Calculated properties

When tetragonal AgCuIn2S4 [No. 82] is calculated with rev-vdW-DF2 (remark: doubtful: it includes the strain energy of another functional's geometry), the formation energy is -0.53 eV per atom. We ran rVV10 on monoclinic V2Se2BrCl [No. 6] and found that its highest zone-centre vibration of the computed cell is 317.5 cm⁻¹ and its largest spin moment on one atom is 1.887 μB. When monoclinic Y4Te3Se3S [No. 5] is calculated with MACE-MPA-0 (machine-learned potential), the highest zone-centre vibration of the computed cell is 243.3 cm⁻¹. When HfNbSn [Fmm2] is calculated with r2SCAN meta-GGA, the density of states within about 0.4 eV of the Fermi level is 0.773 states/eV per atom, the highest zone-centre vibration of the computed cell is 205.0 cm⁻¹ and the energy of mixing from Nb2Sn and Hf2Sn in the I4/mmm structure is 16.61 meV/atom.